DFT results

[DFT (r2SCAN)] V_O with added N near the a-Al2O3/a-InGaZnO4 interface, depth in a-Al2O3 = 0.6 Å, relative to interface 1 (remark: one site in one model; a metastable level in HSE06; the passivant doesn't stay bonded at the defect; includes a wider rearrangement of the stack; an unsure charge correction; its depth differs with its charge; the same calculation in HSE06 missed its lab check): +5/+4 trap level above the valence band edge of amorphous InGaZnO4 = 0.86 eV
[HISS] an O vacancy near the interface of amorphous SiO2 on amorphous InGaZnO4, 0.8 Å into the amorphous InGaZnO4 from interface 1 (remark: one site in one model; one charge is only metastable; includes a wider rearrangement of the stack; an unsure charge correction; a lower structure may be missing; the same calculation in HSE06 missed its lab check): +2/+1 trap level above the valence band edge of amorphous InGaZnO4 = 4.57 eV